Simulation summary

Calculations on the (001) surface of CsNdIr4Si4 (P4/mmm) with r2SCAN yield a surface energy of 0.35 J/m2.

Calculations on a (001)-oriented surface of tin telluride (SnTe$_5$) (P2/m, no. 10) with r2SCAN+rVV10 yield a surface energy of 0.25 J/m2.

With r2SCAN, we obtain for a (110)-oriented surface of Au-Ni-Al compound Au$_2$NiAl (P4mm, no. 99) (nonmagnetic calculation) a surface energy of 1.20 J/m2.

With r2SCAN, we obtain for the (11-2) surface of KSrCaNF2 (P21/m) a surface energy of 0.46 J/m2.

With r2SCAN, we obtain for the (02-21) surface of La5Th3Ge6 (R3) a surface energy of 1.05 J/m2.

With PBEsol, we obtain for a (001)-oriented surface of titanium gallium aluminum germanide (Ti$_2$GaAl$_4$Ge) (Cmmm, no. 65) a surface energy of 1.66 J/m2.

With r2SCAN, we obtain for the (10-11) surface of Ru8B3 (P63/mmc) a surface energy of 3.08 J/m2.

Calculations on a (111)-oriented surface of yttrium nickel silicide (YNiSi$_3$) (Cmmm, no. 65) (nonmagnetic calculation) with r2SCAN yield a surface energy of 1.52 J/m2.

Calculations on a (01$\bar{1}$2)-oriented surface of silver tantalum oxide (Ag$_2$Ta$_4$O$_{11}$) (R$\bar{3}$c, no. 167) with r2SCAN yield a surface energy of 1.16 J/m2.

Calculations on the (310) surface of GeSi4C5 (I-4) with r2SCAN yield a surface energy of 3.37 J/m2.

With r2SCAN, we obtain for a (001)-oriented surface of copper gold germanide (Cu$_6$Au$_3$Ge) (P2$_1$/m, no. 11) a surface energy of 0.94 J/m2.

Calculations on a (111)-oriented surface of Li-Ag-Al compound LiAgAl$_6$ (Fm$\bar{3}$m, no. 225) with r2SCAN yield a surface energy of 0.75 J/m2.

With r2SCAN, we obtain for the (001) surface of Ba2Cu5Si2 (Cmcm) a surface energy of 0.69 J/m2.

Calculations on a (20$\bar{2}$1)-oriented surface of titanium cobalt germanide (TiCo$_6$Ge$_6$) (P6/mmm, no. 191) with r2SCAN yield a surface energy of 1.57 J/m2.

With r2SCAN+U+rVV10, we obtain for the (100) surface of CsMoTcO7 (Pnnm) a surface energy of 0.22 J/m2.

Calculations on a (213)-oriented surface of Zr-Zn-Ga compound Zr$_2$ZnGa$_5$ (I4/mmm, no. 139) with r2SCAN yield a surface energy of 1.23 J/m2.